Calculated properties

Compound & Space group & Functional & Remark & E$_{f}$ [eV/atom] \\
\hline
ScPtZn & P-62m & HSE06 & - & -1.02 \\
intermetallic Mg$_{2}$Ti$_{2}$Zr & I4/mmm & PBEsol & - & 0.09 \\
Ba$_{2}$InPO$_{6}$ & Fm$\bar{3}$m & LDA & - & -2.62 \\
indium orthovanadate & Cmcm & WC & doubtful: it includes the strain energy of another functional's geometry & -2.08 \\
intermetallic Ba$_{2}$SrLa$_{3}$Ca$_{6}$ & I4mm & SOGGA & - & 0.10 \\
Mo$_{3}$Te$_{2}$SSe$_{3}$ & Cm & r²SCAN+SOC & doubtful: it includes the strain energy of another functional's geometry & -0.62 \\
intermetallic SrCaPt$_{2}$Ga$_{2}$ & P$\bar{3}$m1 & AM05 & - & -0.77 \\
intermetallic VPd$_{2}$ & Cmcm & r2SCAN & - & -0.27 \\